First-principles data

When Sb on C's site in C [Fd-3m] (charge 0, spin 1/2, about C3v symmetry, nucleus: Sb with 7 C at 1.87 to 2.58 Å, part of the defect and with the most spin) is calculated with r²SCAN on HSE06 geometries (remark: the cell is far too small for this state), the e²qQ/h for ¹²¹Sb is 30.4 MHz and the N↑ − N↓ in the atom's Voronoi cell is 0.043 electrons.